When S substituting for Cl in BaO6Cl2 [Fdd2] (1 in 8) is calculated with HSE06 hybrid DFT, the calculated widest gap in the density of states around EF is 3.382 eV, the calculated HOMO-LUMO gap is 3.096 eV, the net magnetic moment of the simulation cell (spin only) is 1 Bohr magnetons and the largest single-site spin moment (m_max) is 0.145 Bohr magnetons.